Simulation summary

[r2SCAN+rVV10] Al(OiPr)3 adsorbed on α-cristobalite SiO2(101) with 4.9 single silanols per nm², coverage 0.61 × 10¹⁴ cm⁻², molecular state: shortest Al(adsorbate)-O(surface) bond length = 1.92 Å, closest H···O hydrogen-bonding contact, surface O-H as donor = 1.56 Å, largest adsorption-induced change in Al-O bond length = 0.051 Å, largest adsorption-induced change in C-O bond length = 0.018 Å